CoNiZnGe in F-43m
functional: HSE12s
magnetic moment: 0.44 μB per atom

(101)-oriented ZrNb4Mn5 surface in P4/mmm, 9.0 Å thick film
functional: GGA-PBEsol
magnetic moment: 0.47 μB per atom

(110)-oriented FePt2Au surface in P4/mmm, 3.9 Å thick film
functional: v2-sregTM
magnetic moment: 1.03 μB per atom

Pt3Ni4 in Immm, (010) surface, 7.1 Å film
functional: GGA-PBEsol
magnetic moment: 0.57 μB per atom

(0001)-oriented MnCo3 surface in R-3m, 9.9 Å thick film
functional: r²SCAN
remark: doubtful: the result may owe much to the strain of another method's geometry
magnetic moment: 2.09 μB per atom

(110)-oriented Fe4Ir surface in I4/m, 13.7 Å thick film
functional: HSE
magnetic moment: 2.58 μB per atom

Ca2MnBr6 in C2/m
functional: LDA+U
magnetic moment: 0.56 μB per atom

(100)-oriented CrCoPt2 surface in I4/mmm, 3.7 Å thick film
functional: r²SCAN
remark: not the ground state
magnetic moment: 1.70 μB per atom

Co3Pt2Ni4, (100) film, about 11 Å thick (on the ordered crystal's own axes)
functional: GGA-PBEsol
magnetic moment: 1.01 μB per atom

NaMnCl3 in R-3, (0001) surface, 12.3 Å film
functional: r²SCAN
magnetic moment: 1.00 μB per atom

Fe4Pt2Pd2Ni, thin (100)-oriented layer, ~11 Å thick, indexed on the ordered crystal's axes, outermost Pd replaced by Ag
functional: GGA-PBEsol
magnetic moment: 1.47 μB per atom

(110)-oriented Fe5Pt4Ni surface in Pmmm, 6.5 Å thick film
functional: r²SCAN
magnetic moment: 1.79 μB per atom

CaPdMnGe2 in I-4m2
functional: r²SCAN
magnetic moment: 0.73 μB per atom

FeCo2 in C2/m, (001) surface, 11.9 Å film
functional: HSE
magnetic moment: 2.31 μB per atom

(11-20)-oriented CoCu3 surface in P-6m2, 3.7 Å thick film
functional: HSE
remark: doubtful: the cells may be in different spin or electronic states, so their differences needn't come from the stated change
magnetic moment: 0.50 μB per atom

(11-20)-oriented CsCoF3 surface in P63/mmc, 9.3 Å thick film
functional: r2SCAN+rVV10
magnetic moment: 0.60 μB per atom